{"formula": "pristine (0001) facet of hexagonal-phase La2O3", "case": "I atom (bonded to 3 La of the surface) of reacted SiH2I2 (split into H2ISi (on La and O) and I (on La)), adsorbate coverage of 0.83 per nm²", "xc": "r2SCAN ΔSCF on r2SCAN+rVV10 geometries", "remark": "not checked against measurements; other products may be lower", "ΔBE_initial(I 3d5/2) vs. I bonded to Si in SiH2I2(g) [eV]": -1.85}